First-principles data

r²SCAN predicts that the (211) facet of intermetallic Ta3Ga2 in #127 (outermost layer Ta, subsurface 2 Ga) has a work function of 4.6 eV. r2SCAN+rVV10 gives the (100) facet of Ba3SiS5 in #62 (outermost layer Ba, subsurface S and 2 S, from the bulk band edges) an ionization energy of 4.4 eV. r²SCAN gives the (001) surface of MnFe2B4 in Immm (ending in Fe over B) a surface energy of 2.1 J/m2. r²SCAN gives the (110) surface of AgGaSeS in I212121 (ending in S over AgGa, from the bulk band edges) an ionization energy of 5.9 eV. HSE predicts that a substitutional selenium impurity at the sulfur site adjacent to a substitutional rhenium impurity at the molybdenum site in 2H-molybdenum disulphide (remark: the donor level of Re_Mo is probably too deep) has a binding energy (positive if they attract) (Re_Mo(+1) + Se_S(0) → Re_Mo–Se_S(+1)) of 0.04 eV, a binding energy (positive if they attract) (Re_Mo(0) + Se_S(0) → Re_Mo–Se_S(0)) of 0.04 eV and a binding energy (positive if they attract) (Re_Mo(0) + Se_S(0) + e⁻ → Re_Mo–Se_S(-1)) of 0.06 eV. r²SCAN gives the (0001) facet of CoNb3S6 (cobalt niobium sulfide) in #182 (outermost layer Co, subsurface 3 S and, on the other side, outermost layer 3 S, subsurface 3 Nb) a mean surface energy of 0.64 J/m² and a mean tensile surface stress averaged over directions of -0.2 N/m. r2SCAN+rVV10 gives intermetallic Sr6IrCu in #12 a theoretical layer band gap of 0.00 eV. r²SCAN gives the (201) facet of intermetallic Y3ZrZn4 in #123 (outermost layer a half layer of Y, subsurface Zn, Y, Zn and Zr) a surface energy of 1.5 J/m2.